Simulation summary

Crystal & Space group & System & Theory & Result \\
\hline
orthorhombic Pd$_{2}$CaSb (100) surface & #62 & d$_{slab}$ = 11.3 Å & LDA & work function 4.42 eV \\
YPt6B2 & P-31m & - & r2SCAN+SOC & average DOS within approximately ±0.4 eV of the Fermi level 0.301 states/eV per atom \\